{"formula": "monoclinic NaNiS2 (sodium nickel sulfide)", "sg": "C2/c, No. 15", "xc": "PBEsol", "density [g/cm³]": 3.378, "mean distance to the nearest neighbour [Å]": 2.337, "lattice constant a [Å]": 6.538, "lattice constant b [Å]": 9.204, "lattice constant c [Å]": 5.132, "β of the conventional cell [°]": 111.8}